Simulation summary

| Crystal | Space group | System | Theory | Remark | NQCC of ⁶¹Ni [MHz] |
|---|---|---|---|---|---|
| tetragonal hafnium(IV) silicate | No. 141 | Ni substitutional on Hf, charge 0, spin 1, about C1 symmetry, nucleus: Ni with 6 O at 2.02 to 2.21 Å, part of the defect and with the most spin | r2SCAN on HSE06 geometries | not checked against measurements | 8.61 |